According to hybrid DFT (HSE06), a (100)-oriented tetragonal CaGa2SiN4 surface [I-42m, no. 121] (slab thickness = 7.4 Å) has an average nearest-neighbor distance ⟨dNN⟩ of 1.859 Å, a film thickness (nucleus to nucleus) of 6.775 Å and a shortest nearest-neighbor distance of 1.715 Å. According to hybrid DFT (HSE06), a two-dimensional structure of 2H-WTe2 (3-layer) has a valence band maximum below the vacuum level of 4.94 eV. At the DFT (r2SCAN) level, a (11-20)-oriented trigonal MgCdZn2Te4 surface [P3m1, no. 156] (slab thickness = 6.6 Å) shows a valence band maximum below the vacuum level of 5.82 eV. At the DFT (r2SCAN) level, monoclinic PdIn2 [C2/m, no. 12] shows a cell parameter a of 6.311 Å, a cell parameter along the b axis of 12.80 Å and a c of 6.314 Å.